Simulation summary

NaGeP [P6₃mc] / PET-OMAD-S (machine-learned potential) / lowest optical phonon at the zone centre (negative if imaginary) 50.26 cm⁻¹
In₃Ga₂As₃Sb₂ [Imm2] / PET-MAD-S 1.6 (machine-learned potential) / lowest optical phonon at the zone centre (negative if imaginary) 36.06 cm⁻¹
InGaB₂As₄ [P1] / PBEsol (remark: doubtful: it relaxed to a cell whose proportions differ from the given one's by over 8%) / lowest optical phonon at the zone centre (negative if imaginary) 38.14 cm⁻¹
Pb2SnSeTe2 [P3m1] / PBEsol / lowest optical phonon at the zone centre (negative if imaginary) 38.91 cm⁻¹
CaScSe₂ [P4/mmm] / MACE-MPA-0 (machine-learned potential) / lowest optical phonon at the zone centre (negative if imaginary) 84.62 cm⁻¹
Cu3Al4 [R3m] / PET-OMat-S (machine-learned potential) / lowest optical phonon at the zone centre (negative if imaginary) 52.44 cm⁻¹
Ca₄Mg [I4/m] / PET-OMat-S (machine-learned potential) / lowest optical phonon at the zone centre (negative if imaginary) 60.29 cm⁻¹
ScTe₂ [Immm] / PBEsol / lowest optical phonon at the zone centre (negative if imaginary) 69.69 cm⁻¹
Ti₃Ru₂Sn₃ [P6̄2m] / PBEsol / lowest optical phonon at the zone centre (negative if imaginary) 81.02 cm⁻¹
Ba₃LaO₄ [I4/mmm] / SevenNet-l3i5 (machine-learned potential) / lowest optical phonon at the zone centre (negative if imaginary) -141.5 cm⁻¹
Ba₂TaAs₃ [Cmcm] / PET-OMAD-S (machine-learned potential) (remark: doubtful: it relaxed to a cell whose proportions differ from the given one's by over 8%) / lowest optical phonon at the zone centre (negative if imaginary) 51.55 cm⁻¹
Hf2CSb [R-3m] / PBEsol / lowest optical phonon at the zone centre (negative if imaginary) 89.15 cm⁻¹